First-principles data

TaNb$_{3}$Al$_{12}$ (space group Pmmm, #47), Ge incorporated on the Al sublattice (site 6 of 6), x_Ge = 8.33% / GGA-PBE / lattice parameter along the a axis: 3.857 Å / length of lattice vector b: 7.717 Å / unit cell dimension c: 8.583 Å / doped-site bond distance d$_{avg}$, averaged over the 12 nearest neighbours: 2.850 Å / relative variation of the volume per atom: -0.105 %
B$_{2}$NP(11-20) surface (space group R3m, #160), 5.8 Å thick / HSE / calculated lowest direct bandgap: 2.047 eV
beta-lead fluoride(111) surface, 17.0 Å thick / DFT-LDA / valence band maximum below the vacuum level: 6.67 eV
La4BiSb (space group I4mm), (100) surface, 4.7 Å film / GGA-PBE / surface energy γ: 0.77 J/m2
TaNb$_{3}$N$_{4}$ (space group Fmm2, #42), B incorporated on the N sublattice (next to 4 Nb and 2 Ta), x_B = 8.33% / GGA-PBEsol / electronic density of states near the Fermi level (within about 0.4 eV): 0.275 states/eV per atom
Ga$_{2}$AlSb$_{3}$(11-20) surface (space group P3m1, #156), 8.6 Å thick / HSE06@PBE / calculated bandgap energy: 1.13 eV
YSc$_{2}$InN$_{4}$(100) surface (space group I-4m2, #119), 11.6 Å thick / HSEsol / calculated lowest direct bandgap: 1.933 eV
PbSn4Se5 (space group I4/mmm) / r²SCAN / calculated electronic gap between occupied and empty levels: 0.000 eV
ZrTe (space group P-6m2) / GGA-PBE / E$_{f}$: -0.91 eV atom⁻¹
TlAs (space group F-43m), (110) surface, 13.5 Å film / GGA-PBE / valence band maximum below the vacuum level: 4.62 eV
2H-gallium arsenide(10-10) surface, 6.9 Å thick / DFT-LDA / surface energy γ: 0.67 J/m2 [experiment: GaAs (zinc-blende, F-43m): surface energy = 0.86 J/m² ((110) face)]
HfTiN$_{2}$ (space group P-6m2, #187) / GGA-PBEsol (remark: without LO-TO splitting) / highest optical phonon frequency at Γ: 690 cm-1